Q: What does RPBE give for the Sn-doped (10-11)[1-210] symmetric tilt grain boundary in hcp Ru (solute coverage 1.52 atoms/nm²) (remark: the same calculation in r2SCAN missed its lab check)?
A: The segregation energy at the most stable site, relative to the most stable site in bulk Ru (negative = bound) is -0.23 eV.

Task: estimate the r2SCAN meta-GGA result for the Σ75 (7-51)[11-2] symmetric tilt grain boundary in fcc Ag (remark: a lower structure may exist).
Answer: largest interstitial void radius, measured to the nearest nucleus 2.04 Å

Q: What does scalar-relativistic Hartree-Fock give for an isolated pair of neutral Br and Bi atoms (lowest electronic state found, head-on collision, by centre-of-mass energy) (remark: not checked against measurements; lacks spin-orbit coupling, which matters here)?
A: The minimum internuclear distance at a collision energy of 1 eV is 2.128 Å, the minimum internuclear distance at a collision energy of 3 eV is 2.013 Å, the minimum internuclear distance at a collision energy of 10 eV is 1.802 Å, the minimum internuclear distance at a collision energy of 30 eV is 1.549 Å and the minimum internuclear distance at a collision energy of 100 eV is 1.239 Å.

Q: What does optB88-vdW//r2SCAN+rVV10 give for an inhibitor layer of butylphosphonic acid (bound by BuPO3H2 + OH* → PC4H10O3* + H2O) on non-crystalline Ta2O5 with 4.7 surface OH groups per square nanometer (lateral cell area: 1.27 nm²) (remark: r2SCAN+rVV10 missed its lab check on layers' densities and losses; one patch of a glass that a learned potential made; sensitive to the site; the slab has a lower form)?
A: The saturation coverage θ_sat (filled until no sites remain or further molecules gain over 1.2 eV less than the first) is 4.7 molecules per nm².

Task: estimate the transition-state theory with Eckart tunneling on PBE0-D3(BJ)//ωB97X-D3(BJ) result for the gas-phase reaction Hf(CH3O)3Cp + SiH3NHSiH3 → Hf(N(SiH3)2)(CH3O)3 + CpH (second reactant: a molecular model of an imide bridge; surface modeled: silicon nitride) (remark: not checked against measurements).
Answer: log10 rate constant (cm3 molecule-1 s-1, 100 °C, high-P limit) -28.8, log10 rate constant (cm3 molecule-1 s-1, 200 °C, high-P limit) -26.2, log10 rate constant (cm3 molecule-1 s-1, 300 °C, high-P limit) -24.5 and log10 rate constant (cm3 molecule-1 s-1, 400 °C, high-P limit) -23.3

Q: What does HISS + transition-state theory with a kT/h prefactor give for a Si3≡Si• dangling bond near the Al2O3/Si(001) interface (0.5 Å into the Si from interface 2, the lower (001) face of Si against Al2O3, total charge +1, reaction: Si-H + H on an anion → bare Si + H2) (remark: one path at one site in one model; the same calculation in HSE06 missed its lab check)?
A: The log10(kf/s⁻¹) with zero-point energy correction at 125 °C is -12.7, the log10(kf/s⁻¹) with zero-point energy correction at 400 °C is -2.0, the common logarithm of the zero-point-corrected back-reaction rate in s⁻¹ at 125 °C is 8.3 and the common logarithm of the zero-point-corrected back-reaction rate in s⁻¹ at 400 °C is 10.4.

Q: What does r2SCAN+rVV10 give for a C atom (in CO; bonded to O, and to O of the surface) of reacted dicobalt hexacarbonyl tert-butylacetylene (split into C10H10Co2O4 (on Ir), CO (on Ir and O) and CO2 (with O from the slab, with no bond to the surface)) on (2×2)-O_fcc/Ir(111) at θ_O = 0.25 (at a coverage of 0.98/nm²) (remark: other products may be lower)?
A: The r(C-O) is 1.16 Å, the carbon–oxygen bond distance to the surface is 1.16 Å and the height h above the top non-H atom of the adsorbate-free slab is 2.4 Å.

Task: estimate the r2SCAN+rVV10//rev-vdW-DF2 result for CH2C(CH)NC(CH3)NC(CH2)CH2 on Ni-terminated δ-Ni2Si(100), indexed with b < a < c (remark: the same calculation in rev-vdW-DF2 missed its lab check).
Answer: E_f [CH4(g)/NH3(g)/H2(g) reference] 9.14 eV

Task: estimate the r2SCAN+rVV10 on rescaled rev-vdW-DF2 geometries result for a single Ag-for-Sc substitution 0.2 Å under the mixed Al–Sc termination of Al3Sc(111) (remark: the same calculation in rev-vdW-DF2 missed its lab check on pure metals).
Answer: substitutional energy of Ag at the Sc site (μ_Ag and μ_Sc from the pure solids) 1.96 eV and E_seg (vs. equivalent site 4.9 Å deep, negative when this site is preferred) -1.01 eV

Q: What does transition-state theory on CCSD(T)//PBE0-D3(BJ) give for the gas-phase reaction InH2(NEt2) → InH2(NHEt) + C2H4 (remark: not checked against measurements)?
A: The log10(k∞/s⁻¹) at 200 °C is -16.8, the log10(k∞/s⁻¹) at 300 °C is -11.5 and the log10(k∞/s⁻¹) at 400 °C is -7.7.

Q: What does LAK ΔSCF on r2SCAN geometries give for an Al atom (bonded to 4 O at 1.77 to 1.79 Å; 3.2 Å into the amorphous Al2O3 from the electrode's outer plane) in a stack of Mo(110)/a-Al2O3/Mo(110) MIM structure with 6.2 added oxygen atoms per nm² (remark: atoms' shifts narrowly missed their lab check; one small model of the interface; the stack has a lower, rebuilt form; the oxide's binding energies are probably too high)?
A: The Al 2p binding energy relative to the Fermi level, calibrated to one measured line is 75.49 eV.

Q: What does r2SCAN-D4//ωB97X-D3(BJ) give for the gas-phase dissociation CF3C≡CF → CF3 + C2F (parent molecule: tetrafluoropropyne) (remark: not checked against measurements)?
A: The bond strength (BDE, 0 K) is 5.05 eV.

Task: estimate the rev-vdW-DF2//r2SCAN+rVV10 result for initially bare Cu(111), after adsorbing 1.5 N per nm² (0.66 nm² cell) (remark: r2SCAN+rVV10 missed its lab check on level shifts).
Answer: φ 5.34 eV and ΔΦ relative to the unmodified surface 0.28 eV

Q: What does HSE06 hybrid DFT give for interstitial C next to interstitial N in 4H-SiC (P63mc) (4H polytype, charge 0, spin 1/2, about C1 symmetry, nucleus: C with 4 Si at 1.82 to 1.91 Å, 2.83 Å from the atom with the most spin) (remark: this charge is never the stable one)?
A: The ¹³C Fermi contact term a is 33.3 MHz, the anisotropic ¹³C HFC A_aniso (A∥ = A_iso + 2A_aniso) is 3.66 MHz, the atomic spin population (Voronoi partitioning) is 0.036 electrons, the spin-up minus spin-down s occupation in the atom's PAW sphere is 0.005 electrons and the integrated p spin density inside the atomic PAW sphere is 0.019 electrons.

Task: estimate the PBEsol Born charges result for the cell's unreacted O-H bonds (3, held in place) around the step O-H* + SiMe3Cl → O-SiMe2Cl* + CH4 on α-cristobalite SiO2(101) with 4.9 single silanols per nm² (1.6 nm² cell) (remark: not checked against measurements; rough, from few k-points).
Answer: total IR int. of their str. modes (before step, out-of-plane E-field) 22 km/mol

Q: What does r2SCAN ΔSCF on r2SCAN+rVV10 geometries give for a Si atom (in H4Si2; bonded to 2 H and Si, and to 3 Co of the surface; one of 2 alike) of reacted Si2H6 (split into H4Si2 (on Co) and 2 × H (on Co)) on clean Co(0001) (at a coverage of 1.19/nm²) (remark: not checked against measurements; other products may be lower)?
A: The Si 2p3/2 CLS (reference: Si bonded to 3 H and Si in Si2H6 gas, adsorbate-free surface WF added) is -2.19 eV, the initial-state term of ΔEB(Si 2p3/2) relative to Si bonded to 3 H and Si in gaseous Si2H6 (adsorbate-free work function φ added to the surface EB) is 1.15 eV and the final-state contribution ΔE_final to the Si 2p3/2 BE shift from Si bonded to 3 H and Si in gaseous Si2H6 (vacuum-referenced by adding the adsorbate-free surface's work function) is -3.34 eV.

Task: estimate the r2SCAN meta-GGA result for a Zn atom (bonded to 4 O; to 3 O without the defect; 2.66 Å from the defect) at interstitial H (charge +1; as a hydroxyl; nearest metals Zn at 2.7 Å, Zn at 2.7 Å, Zn at 2.7 Å, Zn at 3.5 Å and In at 3.8 Å) in low-density amorphous InGaZnO4 (5.24 g/cm³) (remark: not checked against measurements; a learned potential made the glass; without the cell's charged background, about 0.2 eV higher per unit of positive charge; with the core hole its sign may differ).
Answer: Zn 1s binding energy shift without final-state effects, relative to the Zn average in the defect-free film 0.40 eV and defect-induced initial-state shift in the Zn 1s binding energy of the same atom 0.20 eV

Q: What does LAK ΔSCF on r2SCAN geometries give for an In atom (with a share of the trapped electrons; neighbours O at 2.11, 2.23, 2.27 and 2.46 Å; nearest metal Ga at 2.66 Å; 4.24 Å from the defect) at interstitial H (charge -1; as a hydroxyl; nearest metals Ga at 2.4 Å, Ga at 2.5 Å, Ga at 2.9 Å, In at 3.1 Å and Ga at 3.3 Å) in amorphous In-Ga-Zn-O (In:Ga:Zn = 1:4:1) (remark: not checked against measurements; a learned potential made the glass; metals trap two of the electrons, and in HSE06 such forms are almost never as stable as charge +1; without the cell's charged background, about 0.2 eV higher per unit of positive charge)?
A: The indium 3d core-level binding energy minus its mean value in the film without defects is -0.72 eV.

Q: What does PBE0-D3(BJ)//ωB97X-D3(BJ) give for the gas-phase dissociative electron attachment e⁻ + Ti(OMe)3 → Ti(OMe)2 + OCH3⁻ (remark: not checked against measurements)?
A: The minimum energy thermochemically required for the reaction at 0 K is 3.07 eV.

Task: estimate the ωB97M-V//r2SCAN+rVV10 result for the ligand transfer Cl* + Hacac → acac* + HCl, which hands acac to a top Cu atom (originally bonded to 3 Cl) on (110) CuCl (lateral cell area of 1.60 nm²) (remark: not checked against measurements; the whole slab distorted, so it may not be the real surface).
Answer: reactant adsorption energy before reaction (negative means binding) -0.93 eV, E(adsorbed products) − E(separated reactants) 1.18 eV and energy of reaction from isolated reactants to desorbed products, with the surface in its most stable structure found 0.73 eV

Q: What does rev-vdW-DF2 give for an antiparallel bilayer of PtSe2 sliding from AbC AcB to AbC BaC stacking (under a vertical pressure of 1 GPa, sites lettered from the bottom, anions in capitals) (remark: not checked against measurements; sensitive to the choice of valence shells)?
A: The potential energy barrier for sliding one layer over the other is 41.06 meV per unit cell, the area-normalized sliding barrier is 3.440 meV Å⁻² and the max. interlayer shear stress is 809 MPa.

Task: estimate the PBEsol on r2SCAN geometries result for the (111) coherent twin boundary in AuCu3 (Pm-3m) (ε∥ = +2% (biaxial, in-plane, tension positive)) (remark: not checked against measurements).
Answer: fault energy per unit area 45.1 mJ/m²

Task: estimate the B2GP-PLYP-D3(BJ)//ωB97X-D3(BJ) result for the gas-phase dissociative electron attachment e⁻ + SiH2(OSiMe3) → SiH2⁻ + OSiMe3 (remark: not checked against measurements).
Answer: minimum energy thermochemically required for the reaction at 0 K 3.62 eV

Q: What does RPBE give for one adsorbed Pt atom on an Mo(110) substrate (remark: the same calculation in r2SCAN+rVV10 missed its lab check on barriers)?
A: The hopping barrier along the easiest diffusion direction is 0.500 eV.

Task: estimate the r2SCAN meta-GGA result for a suspended (010)-oriented film, 1.09 nm in thickness, of titanium monosilicide (Pnma) (6-layer slab) (remark: not checked against measurements).
Answer: energy ΔE above the bulk crystalline phase (T = 0 K) 0.341 eV/atom and excess energy per unit nominal surface area at 0 K 2.02 J m-2

Q: What does r2SCAN + T-matrix and Boltzmann transport give for Sn substituting for Hf in baddeleyite-type hafnium dioxide (direction-averaged value for charge-neutral defects) (remark: this method missed its lab check; the host's anharmonic force constants fit less well than usual)?
A: The threshold defect concentration (10% decrease in lattice thermal conductivity κ_lat, 300 K) is 2e+20 per cm³.

Task: estimate the r2SCAN+rVV10//rev-vdW-DF2 result for cyclo[C(CHCH3)CHCHCHCH]* → cyclo[C(CHCH2)CHCHCHCH]* + H* on Rh(211) (remark: the same calculation in rev-vdW-DF2 missed its lab check; the slab's lower magnetic state isn't used).
Answer: activation energy from the adsorbed reactant 0.31 eV and apparent activation energy relative to the gas-phase reactant -3.86 eV

Task: estimate the scalar-relativistic CCSD(T) result for an isolated pair of neutral Ne and Tl atoms (lowest electronic state found, relative to the separate atoms) (remark: not checked against measurements).
Answer: potential energy of interaction with the atoms 0.25 Å apart 7798.3 eV, potential energy of interaction with the atoms 0.3 Å apart 5012.4 eV, potential energy of interaction with the atoms 0.35 Å apart 3384.4 eV, potential energy of interaction with the atoms 0.4 Å apart 2376.5 eV, potential energy of interaction with the atoms 0.45 Å apart 1711.7 eV and potential energy of interaction with the atoms 0.5 Å apart 1252.9 eV

Task: estimate the scalar-relativistic r2SCAN result for a pair of neutral Ni and Ba atoms in vacuum (lowest state found, φ defined by V(r) = (Z_1Z_2e²/4πε_0r)φ(r)) (remark: not checked against measurements).
Answer: ratio of the interatomic potential to the unscreened nuclear Coulomb repulsion at 0.7 Å 0.0219, ratio of the interatomic potential to the unscreened nuclear Coulomb repulsion at 0.8 Å 0.0148, ratio of the interatomic potential to the unscreened nuclear Coulomb repulsion at 0.9 Å 0.00984, ratio of the interatomic potential to the unscreened nuclear Coulomb repulsion at 1 Å 0.00651, ratio of the interatomic potential to the unscreened nuclear Coulomb repulsion at 1.1 Å 0.00432 and ratio of the interatomic potential to the unscreened nuclear Coulomb repulsion at 1.2 Å 0.00288

Task: estimate the r2SCAN+rVV10 result for a free-standing (-101) film of 8 cation layers cut from monoclinic (P21/c) Hf0.5Zr0.5O2 (Hf and Zr in alternate planes, at -1.5% biaxial strain, bare) (remark: not checked against measurements).
Answer: surface formation energy (mean of both faces, relative to the equally strained crystal) 1.76 J m-2, formation energy from unstrained monoclinic (P21/c) bulk 483.5 meV per cation, energy of the corresponding bulk at the same strain with respect to unstrained monoclinic (P21/c) bulk 17.9 meV per cation and size of the vacuum-level shift from one face to the other 0.00 eV

Q: What does r2SCAN meta-GGA give for a pair made of Ge substituting for Ga and a Ga monovacancy in beta-gallia (C2/m) (charge state -2, at the Ga site coordinated by 4 O at 1.84–1.87 Å)?
A: The average Bader charge of 6 O atoms 1.9 Å from the defect center is -1.29 e, the average Bader charge of 3 Ga atoms 2.8 Å from the defect center is 1.97 e, the Q_Ga (Bader, single atom at r = 2.9 Å from the defect centre) is 1.97 e, the average Bader charge of 3 Ga atoms 3.4 Å from the defect center is 1.91 e, the average Bader charge of 2 O atoms 3.8 Å from the defect center is -1.27 e and the average Bader charge of 2 Ga atoms 5.0 Å from the defect center is 1.98 e.

Q: What does CCSD(T)//PBE0-D3(BJ) give for the gas-phase reaction Hacac → CH3CCC(CH3)O + H2O (Hacac: acetylacetone (enol)) (remark: not checked against measurements)?
A: The 298 K enthalpy of reaction is 169.3 kJ/mol.